Relaxed structures from a DFT study of a free-standing 0.75 nm thick (101) film of CuAl2 (I4/mcm); 12 atomic layers, both faces Al-terminated and cut 0.34 Å above the next Cu layer, with 4.3 O atoms/nm² adsorbed in an ordered layer on the top face

They can include metastable forms, forms that only their symmetry keeps from distorting, and reference structures, such as a clean host or a free molecule. Many lattices were held, and may come from another functional.

A film (8 Al, 4 Cu and 1 O atoms), relaxed in PBEsol:
13
Lattice="4.8699 0 0 1.1798 4.7248 0 0 0 21.3" pbc="T T F"
Al 1.669 3.703 7.505
Cu 4.077 3.429 7.779
Al 2.885 1.207 8.162
Al 0.511 1.866 9.294
Cu 5.367 4.382 9.693
Al 2.912 3.724 10.026
Al 3.046 1.273 11.233
Cu 0.614 0.679 11.51
Al 5.398 3.059 11.948
Al 3.109 3.776 12.984
Cu 1.926 1.361 13.579
O 1.433 3.391 13.625
Al 4.291 0.442 13.771

A film (8 Al, 4 Cu and 1 O atoms), relaxed in PBEsol:
13
Lattice="4.8699 0 0 1.1798 4.7248 0 0 0 21.3" pbc="T T F"
Al 1.725 3.671 7.605
Cu 4.129 3.347 7.865
Al 2.954 1.127 8.166
Al 0.571 1.777 9.357
Cu 5.377 4.316 9.773
Al 2.955 3.688 10.132
Al 2.955 1.248 11.227
Cu 0.536 0.606 11.601
Al 5.245 3.12 12.003
Cu 1.828 1.632 13.48
Al 2.728 3.864 13.595
Al 4.099 0.854 13.762
O 0.635 0.287 14.667

A film (8 Al, 4 Cu and 1 O atoms), relaxed in PBEsol:
13
Lattice="4.8699 0 0 1.1798 4.7248 0 0 0 21.3" pbc="T T F"
Al 1.731 3.535 7.531
Cu 4.134 3.2 7.789
Al 2.962 0.981 8.09
Al 0.58 1.628 9.28
Cu 5.379 4.168 9.698
Al 2.954 3.527 10.061
Al 2.954 1.081 11.161
Cu 0.537 0.469 11.529
Al 5.257 2.996 11.923
Cu 1.835 1.53 13.403
Al 2.69 3.778 13.536
Al 4.123 0.863 13.697
O 0.612 0.204 14.608

A film (8 Al, 4 Cu and 1 O atoms), relaxed in PBEsol:
13
Lattice="4.8699 0 0 1.1798 4.7248 0 0 0 21.3" pbc="T T F"
Al 1.816 3.584 7.507
Cu 4.22 3.247 7.763
Al 3.046 1.028 8.066
Al 0.664 1.676 9.256
Cu 5.472 4.212 9.675
Al 3.05 3.577 10.034
Al 3.058 1.135 11.13
Cu 0.641 0.508 11.502
Al 5.362 3.027 11.905
Cu 1.947 1.546 13.378
Al 2.826 3.786 13.506
Al 4.225 0.818 13.668
O 0.74 0.21 14.577

A film (8 Al, 4 Cu and 1 O atoms), relaxed in PBEsol:
13
Lattice="4.8699 0 0 1.1798 4.7248 0 0 0 21.3" pbc="T T F"
Al 1.887 3.519 7.637
Cu 4.305 3.194 7.877
Al 3.129 0.96 8.232
Al 0.731 1.626 9.404
Cu 5.565 4.16 9.819
Al 3.136 3.534 10.116
Al 3.147 1.079 11.243
Cu 0.731 0.469 11.676
Al 0.761 2.986 11.999
Cu 2.032 1.396 13.513
O 4.607 3.148 13.502
Al 2.914 3.732 13.516
Al 4.405 1.306 13.832

A film (8 Al, 4 Cu and 1 O atoms), relaxed in r2SCAN:
13
Lattice="4.8699 0 0 1.1798 4.7248 0 0 0 21.3" pbc="T T F"
Al 1.861 3.428 7.634
Cu 4.287 3.204 7.861
Al 3.105 0.967 8.267
Al 0.695 1.65 9.438
Cu 5.556 4.17 9.817
Al 3.119 3.552 10.087
Al 3.141 1.081 11.233
Cu 0.738 0.466 11.692
Al 0.827 2.978 11.999
O 4.612 3.142 13.439
Cu 2.049 1.394 13.538
Al 2.943 3.74 13.544
Al 4.415 1.338 13.816
